First-principles data

TaFe2Al [P4/mmm], Si replacing Al, 1 in every 8 substituted / SOGGA (remark: doubtful) / net μ_spin per cell 0.364 μ_B / max. atomic spin moment ms 0.031 μ_B
Pb6Se5 [C2/m], (0 1 0) facet, t_film = 19.0 Å / r2SCAN / density of states within about 0.2 eV of the Fermi energy 0.247 states/eV per atom
In2BPAs2 [Imm2] / SevenNet-0 (machine-learned potential) (remark: doubtful: it relaxed to a cell whose proportions differ from the given one's by over 8%; without LO-TO splitting) / top zone-centre optical mode 628 cm⁻¹
ScGeSe3 [Cmc21], sheet, 2 layers / rVV10 / cleavage energy 0.37 J/m²
Na3LiWO5 [P-1], (010) surface, 11.4 Å film / N12-SX / computed band gap 4.18 eV
Mg3In [P63/mmc], neutral In on the Mg site, 24-atom host supercell / HSE06 / density of states within about 0.4 eV of the Fermi energy 0.373 states/eV per atom
CaZnO2 [Pnma] / HSE06 / computed widest gap in the density of states around EF 3.765 eV / computed HOMO-LUMO gap 3.765 eV
CrS2 [R3m], two-dimensional (2D) nanosheet, 2L / LDA / cleavage energy 0.19 J/m²
Sn6Si5C [Cm] / LDA / density of states within about 0.4 eV of the Fermi energy 0.159 states/eV per atom
SrRu4Sb12 [Im-3], As substituting for Sb, 1 in 24 / r2SCAN / unit-cell parameter a 9.326 Å / avg. dopant–NN distance (4 neighbors) 2.690 Å / change in cell volume per atom -0.976 %
Ga4P3As [Pm] / r2SCAN / computed widest gap in the density of states around EF 0.799 eV / computed HOMO-LUMO gap 0.799 eV; vs experiment: GaP0.75As0.25 (alloy, F-43m): band gap = 2.12 eV (300 K, indirect, single-crystal epitaxial film, optical measurement)
CaZr2Pd9 [P4/mmm], Mo replacing Zr, 1 in every 4 substituted / r2SCAN / unit-cell parameter a 4.001 Å / lattice parameter c 12.09 Å / avg. dopant–NN distance (12 neighbors) 2.774 Å / change in cell volume per atom -1.326 %
Ta6NbMo [Cmmm], neutral Nb on the Ta site (next to 8 Ta), 32-atom host supercell / r2SCAN / density of states within about 0.4 eV of the Fermi energy 1.201 states/eV per atom
Ti3Ga [Pm-3n], neutral Ga-on-Ti antisite, 32-atom cell, Ga-rich / PET-MAD-S 1.6 (machine-learned potential) / defect formation energy -0.46 eV
Fe2CoPt2Ni [P4mm], (1 1 0) facet, t_film = 3.7 Å / HSE06 / net spin moment 1.80 Bohr magnetons per atom
La4MnOS6 [P63mc] / HSE06 (remark: not the ground state) / computed widest gap in the density of states around EF 3.115 eV / computed HOMO-LUMO gap 3.115 eV / max. atomic spin moment ms 4.488 μ_B